monoclinic In5Cl3I2(010) [No. 12] (9.5 Å thick film) was studied in HSE06, where its average nearest-neighbour interatomic distance equals 2.933 angstrom, its slab thickness between the outermost nuclei equals 7.695 angstrom and its shortest interatomic distance equals 2.761 angstrom. orthorhombic intermetallic TiNbMoCo(100) [No. 44] (6.4 Å thick film) was studied in PBEsol, where its average nearest-neighbour interatomic distance equals 2.467 angstrom, its slab thickness between the outermost nuclei equals 4.897 angstrom and its shortest interatomic distance equals 2.396 angstrom. Within PBEsol, monoclinic SnGeSeTe(010) [No. 9] (4.2 Å thick film) is found to have an average nearest-neighbour interatomic distance of 2.665 angstrom, a slab thickness between the outermost nuclei of 2.040 angstrom and a shortest interatomic distance of 2.553 angstrom. The (001) surface of tetragonal Ca4PbTe5 (calcium lead telluride) [No. 139] (15.8 Å thick film) was studied in HSE06, where its average nearest-neighbour interatomic distance equals 3.165 angstrom, its slab thickness between the outermost nuclei equals 13.02 angstrom and its shortest interatomic distance equals 3.100 angstrom.